compound; symmetry; theory; bulk modulus [GPa]
AgZn2AlO4; I-42m; r2SCAN; 140
Ag2MgSiTe4; Pc; r2SCAN; 42
stannite Cu2ZnSiSe4; -; r2SCAN; 72
InSb2; P-3m1; r2SCAN; 48